Calculated properties

TeSe2 in C2 / HSE06 + SOC / intrinsic thermopower at 600 K: -109 μV/K / intrinsic thermopower at 900 K: 22 μV/K
CaZn2 in P63/mmc / DFT-r2SCAN / largest phonon frequency in the Brillouin zone: 213 cm⁻¹ / average phonon frequency: 130 cm⁻¹ / Debye temperature from the mean lattice vibrational frequency: 250 K / width of the largest phonon bandgap: 0 cm⁻¹ / zero-point energy correction: 24.3 meV/atom / constant-volume specific heat (Cv, 298 K): 0.422 J/(g K)